[HSE06] rutile HfO2 [P42/mnm], (110) surface, 6.9 Å film: ionisation energy = 8.53 eV
[PBEsol] ordered Hf0.5Ti0.5Ge0.5Si1.5 [C2]: lattice constant a = 4.935 angstrom, lattice parameter b = 8.439 angstrom, cell parameter along the c axis = 5.032 angstrom, density = 6.968 g/cm³, mean nearest-neighbour (NN) spacing = 2.600 angstrom, conventional unit cell angle β = 119.4 °
[PBE] (0001)-oriented C40 NbSi2 surface [P6222], 8.8 Å thick layer: N(E) within ~0.2 eV of EF = 0.756 states/eV per atom
[PBEsol] HfZrCrN3 [P3m1]: N(E) within ~0.4 eV of EF = 0.304 states/eV per atom, largest atomic spin magnetic moment = 2.064 μ_B
[LDA] Cd3HgTe4 [Cm], (010) surface, 11.5 Å film (remark: doubtful: it includes the strain energy of another functional's geometry): surface energy σ = 0.33 J/m2
[PBE] O2V(R), oxygen-site chlorine (Cl_O), 1 out of 16: N(E) within ~0.4 eV of EF = 0.480 states/eV per atom, electron spin polarization in an energy window around EF = 70.99 %, total spin magnetic moment of the cell = 7.011 μ_B, largest atomic spin magnetic moment = 1.250 μ_B
[r²SCAN] CaGe [Cmcm]: formation energy = -0.76 eV/atom
[LDA] Cd2SnTe3 [I4/mmm] (remark: doubtful: it includes the strain energy of another functional's geometry): formation energy = -0.24 eV/atom